First-principles data

Crystal & Space group & System & Functional & Atomic volume [Å³/atom] \\
\hline
AlGa₂P₂As & I4̄m2 & -2.25% biaxial strain in the (001) plane & r2SCAN+D3(BJ) & 20.5 \\